DFT results

* Lu3Pt5Be2Al4 in Immm: DFT (r2SCAN) mass per unit volume 11.94 g/cm³, energy relative to competing phases 35 meV atom⁻¹, cohesion energy 5.61 eV per atom, N(E_F) 0.34 per eV per atom
* CH3PCl3 in P1: r2SCAN+D4 mass per unit volume 1.69 g/cm³
* KBiP2S6 in P21: r2SCAN+rVV10 mass per unit volume 3.49 g/cm³, energy relative to competing phases -24 meV atom⁻¹, cohesion energy 3.54 eV per atom
* LaSbTe in Pnma: r2SCAN+rVV10 mass per unit volume 6.87 g/cm³, energy relative to competing phases -97 meV atom⁻¹, cohesion energy 4.67 eV per atom, N(E_F) 0.05 per eV per atom
* Sr2TiVO6 in P4/mmm: r2SCAN+U mass per unit volume 5.26 g/cm³, energy relative to competing phases 9 meV atom⁻¹, N(E_F) 0.10 per eV per atom
* K2NiF4-type potassium tetrafluoromanganate(II): r2SCAN+U+rVV10 mass per unit volume 3.07 g/cm³, energy relative to competing phases 4 meV atom⁻¹ [measured: density 3 g/cm³ (K2NiF4 type, pycnometry)]
* brannerite-type ZnV2O6 in C2/m: DFT (r2SCAN) mass per unit volume 4.36 g/cm³, energy relative to competing phases 1 meV atom⁻¹, cohesion energy 5.43 eV per atom [measured: ZnV2O6 (C2): density 4350 kg/m³]
* Cs2PdI6 in I4/mmm: DFT-PBE mass per unit volume 4.73 g/cm³, energy relative to competing phases 17 meV atom⁻¹, cohesion energy 2.24 eV per atom
* LiAl2C2 in P-3m1: DFT-PBE mass per unit volume 2.52 g/cm³, energy relative to competing phases 239 meV atom⁻¹, cohesion energy 4.71 eV per atom, N(E_F) 0.57 per eV per atom
* ZrBeB in P-6m2: DFT-PBE mass per unit volume 5.24 g/cm³, cohesion energy 5.99 eV per atom, N(E_F) 0.38 per eV per atom
* Rb2LiCrBr6 in P-3m1: r2SCAN+rVV10 mass per unit volume 4.07 g/cm³, energy relative to competing phases -9 meV atom⁻¹, cohesion energy 3.21 eV per atom
* Au4P2S6 in P-1: DFT-PBE mass per unit volume 5.05 g/cm³, energy relative to competing phases 27 meV atom⁻¹, cohesion energy 3.26 eV per atom
* ZrSiO4 in I41/amd: r2SCAN+D4 mass per unit volume 4.66 g/cm³, energy relative to competing phases -47 meV atom⁻¹ [measured: density 4.6 g/cm³ (zircon, natural zircon sand grains)]
* Tl2PtF6 in P-3m1: DFT-PBE mass per unit volume 7.34 g/cm³, energy relative to competing phases -109 meV atom⁻¹, cohesion energy 3.51 eV per atom
* Au2MnAl in Fm-3m: DFT-PBE mass per unit volume 12.12 g/cm³, energy relative to competing phases 12 meV atom⁻¹, cohesion energy 3.60 eV per atom, N(E_F) 0.42 per eV per atom
* Li3(BF4)F2 in P21/m: DFT-PBE mass per unit volume 2.42 g/cm³, energy relative to competing phases 57 meV atom⁻¹, cohesion energy 4.71 eV per atom
* EuMn2Si2 in I4/mmm: DFT (r2SCAN) mass per unit volume 5.89 g/cm³, energy relative to competing phases -61 meV atom⁻¹, cohesion energy 4.14 eV per atom, N(E_F) 0.47 per eV per atom
* Mg2NF in I41/amd: DFT (r2SCAN) mass per unit volume 3.10 g/cm³, energy relative to competing phases 4 meV atom⁻¹, cohesion energy 4.29 eV per atom [measured: density 3.07 g/cm³ (tetragonal, X-ray density, powder X-ray diffraction)]
* YPt4Al4 in P63/mmc: DFT (r2SCAN) mass per unit volume 10.50 g/cm³, energy relative to competing phases 30 meV atom⁻¹, cohesion energy 5.73 eV per atom, N(E_F) 0.34 per eV per atom
* GeMo2Si3N8 in Pm: DFT (r2SCAN) mass per unit volume 5.05 g/cm³, energy relative to competing phases -6 meV atom⁻¹, cohesion energy 5.72 eV per atom
* Ba2CuPdO4 in P21/m: r2SCAN+rVV10 mass per unit volume 6.34 g/cm³, cohesion energy 4.90 eV per atom
* Cs3SnF5 in Amm2: DFT (r2SCAN) mass per unit volume 4.36 g/cm³, cohesion energy 3.80 eV per atom
* RbDySe2 in R-3m: DFT (r2SCAN) mass per unit volume 5.51 g/cm³, energy relative to competing phases -186 meV atom⁻¹
* KInI2 in R-3m: DFT (r2SCAN) mass per unit volume 3.85 g/cm³, energy relative to competing phases 28 meV atom⁻¹, cohesion energy 2.54 eV per atom
* Pb3GeO5 in P21: DFT-PBE mass per unit volume 7.85 g/cm³, energy relative to competing phases 26 meV atom⁻¹, cohesion energy 4.43 eV per atom
* Ba2Be3O5 in P-3c1: DFT (r2SCAN) mass per unit volume 4.62 g/cm³, energy relative to competing phases 15 meV atom⁻¹, cohesion energy 5.88 eV per atom
* SrCu2ZnO4 in I4mm: DFT (r2SCAN) mass per unit volume 5.50 g/cm³, energy relative to competing phases 203 meV atom⁻¹, cohesion energy 4.17 eV per atom
* K3Te7 in Cmmm: DFT-PBEsol mass per unit volume 4.38 g/cm³, N(E_F) 0.44 per eV per atom
* CaMo2O4 in I-4m2: DFT (r2SCAN) mass per unit volume 6.02 g/cm³, energy relative to competing phases 172 meV atom⁻¹, cohesion energy 5.73 eV per atom
* AgMnCl3 in R3c: DFT (r2SCAN) mass per unit volume 4.05 g/cm³, energy relative to competing phases 15 meV atom⁻¹, cohesion energy 3.21 eV per atom
* NaTaN2 in R-3m, non-spin-polarized: DFT (r2SCAN) mass per unit volume 8.10 g/cm³, cohesion energy 5.77 eV per atom
* indium(III) iodide in Pmmn: r2SCAN+rVV10 mass per unit volume 4.76 g/cm³, cohesion energy 2.32 eV per atom [measured: InI3 (P21/c): cohesive energy 2.06 eV per atom (heats of formation); InI3 (monoclinic, P21/c): density 4.69 g/cm³ (298 K)]